Task: estimate the r2SCAN result for NaCuSe [P4/nmm].
Answer: calculated E_gap 0.6 eV

Q: What does mBJ give for rhombohedral GeSi5N8 [No. 166] (-1.5% biaxial strain in the (0001) plane)?
A: The calculated E_gap is 4.0 eV.

Task: estimate the PBEsol result for orthorhombic Y3TaO7 [No. 67].
Answer: calculated E_gap 2.0 eV

Task: estimate the WC result for SrCu2Ga [R-3m].
Answer: calculated E_gap 0.0 eV

Q: What does PBEsol give for tetragonal TaNbO4 [No. 109]?
A: The calculated E_gap is 0.0 eV.

Task: estimate the PBE result for zinc-blende cadmium telluride.
Answer: calculated E_gap 0.6 eV
Measurements on CdTe (F-43m) find a band gap of 1.56 eV (zincblende, 300 K).

Q: What does B3LYP give for monoclinic CuGaSSe [No. 9] (+2.4% biaxial strain in the (100) plane, other dimensions held)?
A: The calculated E_gap is 1.5 eV.
As measured, unstrained CuGaSSe (I-42d) has an optical gap of 1.92 eV (temperature not clearly stated, probably 77 K, absorption).

Task: estimate the HSE06@PBE result for orthorhombic Mg5ZnO6 [No. 65].
Answer: calculated E_gap 4.7 eV

Q: What does HSE06@PBE give for monoclinic Cd6SSe5 [No. 8]?
A: The calculated E_gap is 1.4 eV.

Q: What does PBE give for rock-salt chromium nitride (-3% uniaxial strain along [111]) (remark: not the ground state)?
A: The calculated E_gap is 0.0 eV.

Task: estimate the LAK result for monoclinic Sn2HfRuO6 [No. 12].
Answer: calculated E_gap 0.0 eV

Task: estimate the PBEsol result for Sn4Ge9Si3 [P3m1] (-1.5% uniaxial strain along [0001]).
Answer: calculated E_gap 0.0 eV

Task: estimate the optB88-vdW result for trigonal SnPtS2Se2 [No. 156].
Answer: calculated E_gap 0.2 eV

Q: What does HSEsol give for hexagonal GaBNAs [No. 187] (at 0.5 GPa)?
A: The calculated E_gap is 0.4 eV.

Task: estimate the WC result for wurtzite aluminum arsenide [No. 186] (+2.4% biaxial strain in the (10-10) plane).
Answer: calculated E_gap 1.4 eV
Measurements on unstrained AlAs (cubic, F-43m) find a band gap of 2.16 eV (indirect).

Task: estimate the PBEsol result for rhombohedral Sr2CaGa3Sn3H3 [No. 146].
Answer: calculated E_gap 0.4 eV

Q: What does HSE06 give for trigonal Mg2Cd4S3Se3 [No. 156]?
A: The calculated E_gap is 2.0 eV.

Q: What does LDA give for orthorhombic TiF2Cl2 [No. 65] (+0.5% biaxial strain in the (010) plane)?
A: The calculated E_gap is 1.1 eV.

Task: estimate the HSE06@PBE result for wurtzite zinc sulfide.
Answer: calculated E_gap 3.4 eV
In the lab, it shows a band gap of 3.91 eV (2H, 2 K, gap at Gamma).

Task: estimate the r²SCAN+D3(BJ) result for trigonal AlCu2InO4 [No. 164].
Answer: calculated E_gap 1.1 eV

Task: estimate the LDA (VWN) result for Y2GaInN4 [R3m].
Answer: calculated E_gap 1.0 eV

Task: estimate the GW (G0W0 from PBE) result for hexagonal MoSeTe [No. 187] (+2.25% uniaxial strain along [1-100]).
Answer: calculated E_gap 0.8 eV

Task: estimate the r2SCAN result for TiSi2O6 [C2] (+1.6% biaxial strain in the (001) plane).
Answer: calculated E_gap 4.7 eV

Q: What does PBEsol give for CeCu2SiGe [I4mm] (+1.6% biaxial strain in the (100) plane)?
A: The calculated E_gap is 0.0 eV.

Q: What does HSE06@PBE give for GeSi2 [P-3m1]?
A: The calculated E_gap is 1.1 eV.

Q: What does SCAN give for tetragonal Pb2HfSnO6 [No. 123]?
A: The calculated E_gap is 2.8 eV.

Task: estimate the PBEsol result for Cd3Mg3S5Te [P3m1] (+2.25% shear strain between [0001] and [1-100]).
Answer: calculated E_gap 0.2 eV

Q: What does HSE06@PBE give for monoclinic In2Ga2Se3Te [No. 8] (+2% biaxial strain in the (100) plane) (remark: doubtful: the step to a band edge, which was taken from another method's bands, may not hold here)?
A: The calculated E_gap is 0.0 eV.

Q: What does PBEsol give for ReSnS2Te2 [Imm2] (+0.5% biaxial strain in the (100) plane)?
A: The calculated E_gap is 0.0 eV.

Task: estimate the r2SCAN result for monoclinic Zr2WTiSi4 [No. 6] (-2.4% uniaxial strain along [100], other dimensions held).
Answer: calculated E_gap 0.0 eV

Task: estimate the revTPSS result for rhombohedral Zn5S4Se [No. 160] (+2% uniaxial strain along [0001], other dimensions held).
Answer: calculated E_gap 1.7 eV

Q: What does PW91 give for an ultrathin sheet of Ge2Se3S (on the lattice of Sn2Se3S)?
A: The calculated E_gap is 0.2 eV.